Computed values

Compound, Space group, Method, Mean atomic volume [Å³ per atom]
Ni5Sr2Si3, "P-3m1, trigonal", r2SCAN, 16.8